Within DFT-r2SCAN, Sb-doped Σ9 (114)[11̄0] symmetric tilt grain boundary in bcc Mo (most stable site, solute coverage of 1 atom per 0.84 nm²) is found to have a shortest Sb-Mo distance from the solute of 2.76 Å, a Bader charge of the Sb solute of -0.31 e and a Voronoi volume of the Sb solute of 20.2 Å³.